revPBE run on Ni-Cu compound NiCu2 (I4/mmm, no. 139) finished: volume per atom = 11.9 Å³/atom
DFT (LDA) run on platinum phosphide (Pt2P) (Fm-3m, no. 225) finished: volume per atom = 15.1 Å³/atom